Computed values

When FeSi-type osmium monosilicide [No. 198] is calculated with PBEsol, the heat of formation is -0.4 eV per atom. Experimentally, OsSi (P213) has a formation enthalpy of -65.2 kJ/mol (298 K).
We ran PET-OMat-S (machine-learned potential) on CoCu [No. 166] and found that its heat of formation is 0.1 eV per atom.
When L21 DyAg2In is calculated with PET-OMat-S (machine-learned potential), the heat of formation is -0.4 eV per atom.
We ran PBEsol on TiSnS4 [No. 14] and found that its heat of formation is -0.7 eV per atom.